Formula	System	Method	Bader charge of Y (one atom 1.0 Å from the defect's centre) [e]	Bader charge of O (one atom 1.3 Å from the defect's centre) [e]	Bader charge of O (mean over 2 atoms 2.4 Å from the defect's centre) [e]	Bader charge of O (one atom 3.1 Å from the defect's centre) [e]	Bader charge of Y (one atom 3.1 Å from the defect's centre) [e]	Bader charge of O (one atom 3.6 Å from the defect's centre) [e]
cubic O3Y2	H_i-H_i, charge 0	DFT (r2SCAN)	2.18	-1.45	-1.45	-1.45	2.20	-1.47